LAK predicts that BaCaBiBr in #166 (with the lattice vectors of BaCaSbBr) has a m_e* of 0.66 m_0. r²SCAN-L gives Ti2NbCo8Al in #69 a calculated bandgap energy of 0.00 eV. LAK predicts that Rh3Zn2Sb in P-3m1 (-0.8% uniaxial strain along [11-20]) has a near-Fermi-level density of states (DOS, window half-width ≈ 0.2 eV) of 0.406 states/eV per atom. HLE17 gives lanthanum bromide in #148 (remark: doubtful) an orientationally averaged effective hole mass (harmonic average) of 5.176 m_0. DFT (PBEsol) predicts that Pb2Mg2SSe3 in #99 (under 1.5 GPa pressure) has an orientationally averaged effective hole mass (harmonic average) of 0.355 m_0. r²SCAN+D3(BJ) predicts that Hf2Zr2S5Te3 in Pm has a calculated bandgap energy of 0.00 eV. DFT (PBEsol) predicts that FeCo3Au3 in #8 has a near-Fermi-level density of states (DOS, window half-width ≈ 0.2 eV) of 0.834 states/eV per atom, a spin polarization near the Fermi level of -60.69 % and a max. atomic spin moment m_s of 2.736 μ_B. DFT (r2SCAN) predicts that GaY2N3 in #38 has a m_e* of 0.21 m_0. DFT (r2SCAN) predicts that TlSnBi in #160 has a near-Fermi-level density of states (DOS, window half-width ≈ 0.2 eV) of 0.334 states/eV per atom and an average Fermi velocity of 6.719 10⁵ m/s. DFT (PBEsol) predicts that MnFe4Pd2Ni in #123 has a spectral reflectance at 589 nm of 64.13 %, a n at 589 nm of 2.993 and a n at 193 nm of 1.065. PET-OMat-S (machine-learned potential) predicts that U2CoPtGa in #26 has a frequency of the lowest Γ-point optical mode (negative values denote imaginary frequencies) of 58.62 1/cm. rev-vdW-DF2 predicts that Al3Ga4N4P3 in Imm2 (+4.5% uniaxial strain along [010]) has a near-Fermi-level density of states (DOS, window half-width ≈ 0.4 eV) of 0.043 states/eV per atom, an energy relative to the unstrained structure of 15.38 meV/atom and a uniaxial stress σ (positive in tension) of 7.243 GPa. MGGAC gives RbKPb2As2 in P3m1 an orientationally averaged effective hole mass (harmonic average) of 0.491 m_0. PET-MAD-S 1.6 (machine-learned potential) predicts that MgLi2SnSe4 in #82 has an E_form of -1.11 eV atom⁻¹. WC predicts that ScTaRuIn in #99 has a calculated bandgap energy of 0.00 eV. SCAN+rVV10 gives Mn3Sn in #194 a total magnetic moment per atom of 1.42 μB/atom. rMS-RPBEl predicts that TaMo2 in #227 has a near-Fermi-level density of states (DOS, window half-width ≈ 0.2 eV) of 1.034 states/eV per atom. DFT (PBEsol) predicts that Ir3Si2 in P-3m1 has a volume per atom of 14.0 Å³/atom. GFN1-xTB (tight binding) predicts that In5NAs4 in #139 (remark: without LO-TO splitting) has a highest phonon wavenumber at q = 0 (without LO–TO splitting) of 437 1/cm. MACE-MPA-0 (machine-learned potential) gives 2H-SiC in P63mc (started as wurtzite) a ΔE (vs. P63mc phase) of 7.26 meV/atom. OFR2 gives Ba3Ga2Ge2 in #71 (remark: doubtful: it includes the strain energy of another functional's geometry) an E_form of -0.64 eV atom⁻¹. hybrid DFT (HSE06) predicts that RbAlAsH in #186 has an elastic stiffness constant C33 of 52.88 GPa, an elastic stiffness constant C44 of 21.93 GPa, a Hill-averaged Poisson ratio of 0.227, a v_L (polycrystal) of 4.527 km s⁻¹, a transverse acoustic velocity v_T in polycrystalline form of 2.691 km s⁻¹ and an elastic Debye temperature θ_D of 310.5 K. hybrid DFT (HSE06) predicts that Hf5Mn4Co in #123 (with the lattice vectors of Hf5Ru4Co) has a total magnetic moment per atom of 0.79 μB/atom. DFT (PBEsol) gives KSbF6 in R-3 a compression modulus of 14 GPa. DFT (PBEsol) gives TiNiZn5 in #123 (+2.4% (001) biaxial strain, out-of-plane dimension fixed) a near-Fermi-level density of states (DOS, window half-width ≈ 0.2 eV) of 0.464 states/eV per atom and an average in-plane stress (tensile positive) of 4.978 GPa. hybrid DFT (HSE06) predicts that Nb8Cr in I4/mmm has a calculated bandgap energy of 0.00 eV. LAK gives SrBaAs in #139 (remark: doubtful: it includes the strain energy of another functional's geometry) an E_form of -0.88 eV atom⁻¹. DFT (LDA) predicts that BaSrTe2 in #123 has an E_form of -1.75 eV atom⁻¹. TASK gives AgYF4 in #123 a strong optical absorption onset E_onset at 10 μm⁻¹ of 8.120 eV, a spectral reflectance at 589 nm of 3.683 %, a n at 589 nm of 1.475, an optical extinction coefficient at a wavelength of 589 nm of 0.000, a n at 193 nm of 1.603 and an optical extinction coefficient at a wavelength of 193 nm of 0.025. PET-OMat-S (machine-learned potential) gives NpP2 in #129 a frequency of the lowest Γ-point optical mode (negative values denote imaginary frequencies) of 63.11 1/cm. optB88-vdW gives Na3Ba3Sb2Bi in P-62m an E_form of -0.99 eV atom⁻¹. DFT (r2SCAN) gives Co3Pd2Si5 in #123 (with the lattice vectors of Co3Ni2Si5) an elastic stiffness constant C33 of 379.6 GPa, an elastic stiffness constant C44 of 96.05 GPa, a Hill-averaged Poisson ratio of 0.408, a v_L (polycrystal) of 7.044 km s⁻¹, a transverse acoustic velocity v_T in polycrystalline form of 2.770 km s⁻¹ and an elastic Debye temperature θ_D of 424.5 K.